Calculated properties

With HISS, we obtain for P substituting for O in m-HfO2 (3-coordinate O site, mean O–Hf bond length 2.08 Å, spin-only moments 0 μB (charge +3) and 1 μB (charge +2), charge +3 in a higher-lying local minimum) (remark: it has rearranged away from the named sites; one charge is never the lowest (negative U); one vibration describes it poorly; such values missed their lab check) a SHR in charge state +3, from the geometry of charge state +2 of 39, an effective phonon energy ħΩ in charge state +3, along the +3/+2 configuration coordinate of 60 meV, a SHR in charge state +2, from the geometry of charge state +3 of 50, an effective phonon energy ħΩ in charge state +2, along the +3/+2 configuration coordinate of 27 meV and an emission bandwidth at 0 K for electron capture by a center of charge +3 of 0.41 eV.
With DD-r2SCAN, we obtain for C substituting for N in β-Si3N4 (nitrogen site having 3 silicon neighbours, mean distance 1.73 Å, excess of spin-up over spin-down worth 0 μB at charge +1 and 1 μB at charge 0) (remark: one vibration describes it poorly; such values missed their lab check) a SHR in charge state +1, from the geometry of charge state 0 of 16, an effective phonon energy ħΩ in charge state +1, along the +1/0 configuration coordinate of 67 meV, a SHR in charge state 0, from the geometry of charge state +1 of 77, an effective phonon energy ħΩ in charge state 0, along the +1/0 configuration coordinate of 47 meV and an emission bandwidth at 0 K for electron capture by a center of charge +1 of 0.91 eV.